Computed values

Σ11 (113)[1-10] symmetric tilt grain boundary in diamond-cubic Ge | r2SCAN (remark: from thin grains and few k-points, so it can be tenths of an eV off) | highest occupied level relative to the bulk VBM -0.14 eV | lowest unoccupied level relative to the bulk CBM -0.03 eV
Σ83 (119)[1-10] symmetric tilt grain boundary in diamond-cubic Si | r2SCAN (remark: from thin grains and few k-points, so it can be tenths of an eV off; a lower structure may exist; may depend on the cell's size) | highest occupied level relative to the bulk VBM -0.13 eV | lowest unoccupied level relative to the bulk CBM 0.15 eV
rock-salt MgO Σ3 (55-1)/(117)[1-10] asymmetric tilt grain boundary | r2SCAN (remark: from thin grains and few k-points, so it can be tenths of an eV off; the two grains' band edges are offset, which narrows the gap) | highest occupied level relative to the bulk VBM 0.32 eV | lowest unoccupied level relative to the bulk CBM -1.30 eV
Σ5 (310)[001] symmetric tilt grain boundary in diamond-cubic C | r2SCAN (remark: from thin grains and few k-points, so it can be tenths of an eV off) | highest occupied level relative to the bulk VBM -0.38 eV | lowest unoccupied level relative to the bulk CBM -0.42 eV